First-principles data

HSE gives a substitutional Nb impurity at the Hf site in monoclinic hafnium oxide (charge-state-specific ground-state geometry) (remark: not checked against measurements) a P_min (q = +1, EF at VBM), lowest principal value of the elastic dipole tensor Pij (P > 0 for expansion) of -8.3 eV, a second-largest principal value of the elastic dipole tensor Pij at q = +1 with the Fermi level at the valence band edge (positive sign for expansion) of -4.5 eV and a P1 in the +1 charge state for EF = Ev (elastic dipole principal values ordered P1 ≥ P2 ≥ P3, positive for dilatation of the crystal) of -2.1 eV.

HSE predicts that Al on Si's site next to Al on Si's site in 3C-SiC (F-43m) (in its lowest form at each charge) (remark: not checked against measurements) has a lowest principal elastic dipole moment at charge 0 (positive sign: defect expands the lattice) of 0.9 eV, a middle principal value of the elastic dipole tensor Pij at q = 0 (positive = expands the crystal) of 14.3 eV and a maximum eigenvalue of the elastic dipole tensor Pij for q = 0 (positive = expansive) of 16.5 eV.

r²SCAN gives the complex formed by a substitutional Be impurity at the Al site and a substitutional Ge impurity at the Al site in aluminum nitride (charge-state-specific ground-state geometry) (remark: not checked against measurements) a lowest principal elastic dipole moment at charge 0 (positive sign: defect expands the lattice) of -5.7 eV, a middle principal value of the elastic dipole tensor Pij at q = 0 (positive = expands the crystal) of -5.2 eV and a maximum eigenvalue of the elastic dipole tensor Pij for q = 0 (positive = expansive) of -4.4 eV.

HSE predicts that the complex formed by a substitutional Se impurity at the As site and a H interstitial defect in gallium arsenide (charge-state-specific ground-state geometry) has a lowest principal elastic dipole moment at charge 0 (positive sign: defect expands the lattice) of 2.6 eV, a middle principal value of the elastic dipole tensor Pij at q = 0 (positive = expands the crystal) of 2.6 eV and a maximum eigenvalue of the elastic dipole tensor Pij for q = 0 (positive = expansive) of 4.7 eV.

HSE predicts that the complex formed by a substitutional Mg impurity at the Hf site and a vacant O site in HZO (Pc) (alloy with ordered site occupancies, energetically preferred defect structure taken separately for each charge) (remark: not checked against measurements) has a P_min (q = -2, EF at VBM), lowest principal value of the elastic dipole tensor Pij (P > 0 for expansion) of -5.3 eV, a second-largest principal value of the elastic dipole tensor Pij at q = -2 with the Fermi level at the valence band edge (positive sign for expansion) of -2.0 eV and a P1 in the -2 charge state for EF = Ev (elastic dipole principal values ordered P1 ≥ P2 ≥ P3, positive for dilatation of the crystal) of 4.4 eV.

r²SCAN gives a Mn interstitial defect in zinc-blende SiGe (chemically ordered alloy, most stable configuration on the diffusion path) (remark: not checked against measurements) a lowest principal elastic dipole moment at charge 0 (positive sign: defect expands the lattice) of 1.8 eV, a middle principal value of the elastic dipole tensor Pij at q = 0 (positive = expands the crystal) of 1.8 eV and a maximum eigenvalue of the elastic dipole tensor Pij for q = 0 (positive = expansive) of 4.2 eV.

DD-r²SCAN gives the complex formed by a substitutional Fe impurity at the Ga site and a substitutional Si impurity at the Ga site in beta-gallium oxide (C2/m) (charge-state-specific ground-state geometry) (remark: the pair may not be bound; the supercell may bias an open shell's anisotropy; not checked against measurements) a P_min (q = +2, EF at VBM), lowest principal value of the elastic dipole tensor Pij (P > 0 for expansion) of -8.0 eV, a second-largest principal value of the elastic dipole tensor Pij at q = +2 with the Fermi level at the valence band edge (positive sign for expansion) of -7.0 eV and a P1 in the +2 charge state for EF = Ev (elastic dipole principal values ordered P1 ≥ P2 ≥ P3, positive for dilatation of the crystal) of -2.2 eV.

HSE predicts that La on Al's site next to Zr on Al's site in α-Al2O3 (R-3c) (in its lowest form at each charge) (remark: the supercell may bias an open shell's anisotropy; not checked against measurements) has a P_min (q = -1, EF at VBM), lowest principal value of the elastic dipole tensor Pij (P > 0 for expansion) of 38.0 eV, a second-largest principal value of the elastic dipole tensor Pij at q = -1 with the Fermi level at the valence band edge (positive sign for expansion) of 58.5 eV and a P1 in the -1 charge state for EF = Ev (elastic dipole principal values ordered P1 ≥ P2 ≥ P3, positive for dilatation of the crystal) of 68.2 eV.